r²SCAN with hybrid band edges run on amorphous Al2Si2O7 on monolayer MoS2 (remark: a learned potential made the glass; this method failed its lab check) finished: conduction band step from MoS2 to Al2Si2O7 = 2.692 eV, valence band step from Al2Si2O7 to MoS2 = 3.774 eV
r²SCAN+rVV10 with HSE06 band edges run on Cu(111)/ML ZrSe2 junction (remark: this method failed a lab check: a barrier's change between two contacts, against spectra) finished: n-type SBH = 0.222 eV, p-type SBH = 0.82 eV
r²SCAN+rVV10 with HSE06 band edges run on NbAu2(11-20) [P6/mmm]/HfSiO4(101) [I41/amd] interface (remark: this method failed a lab check: a barrier's change between two metals on one substrate) finished: n-type SBH = 3.55 eV, p-type SBH = 3.74 eV
r²SCAN+rVV10 with HSE06 band edges run on In(101) [I4/mmm]/SrMg2As2(0001) [P-3m1] interface (remark: this method failed a lab check: a barrier's change between two metals on one substrate) finished: n-type SBH = 0.95 eV, p-type SBH = 0.91 eV